First-principles data

compound & symmetry & theory & density of states at the Fermi level [per eV per atom] \\
\hline
cubic ZnRuCoV & F$\bar{4}$3m & r2SCAN & 0.17 \\
Hf3ZrPt4 & Pm & r2SCAN & 0.60 \\
SrRh2Al5 & Immm & r2SCAN & 0.43 \\
tetragonal Ga$_2$Ni$_6$N & P4/mmm & r2SCAN & 0.75 \\
C54 TiGe$_2$ & - & r2SCAN & 0.33 \\
rhombohedral SnAs$_3$ & R$\bar{3}$m & r2SCAN & 0.22 \\
tetragonal Fe$_3$Zr$_2$Sc & P4/mmm & r2SCAN & 1.04 \\
tetragonal Ni$_2$ZrSc$_2$ & P4/mbm & r2SCAN & 0.84 \\
orthorhombic GaPtCaBa & Amm2 & r2SCAN & 0.57 \\
Y$_{2}$MnIr$_{4}$Ga$_{3}$ & P$\bar{4}$m2, no. 115 & r2SCAN & 0.36 \\
monoclinic PtRuTi & Cm & r2SCAN & 0.57 \\
orthorhombic Ir$_2$TbB$_2$ & Fddd & r2SCAN & 0.41 \\
Ba5Sb & C2/m & r2SCAN & 0.88 \\
cubic Ag$_2$MgGd & Fm$\bar{3}$m & r2SCAN & 0.71 \\
monoclinic La$_6$GeAs$_5$ & C2/m & r²SCAN+rVV10 & 0.60 \\
tetragonal Sn$_7$Mn$_4$Tm$_4$ & I4/mmm & r2SCAN & 0.31 \\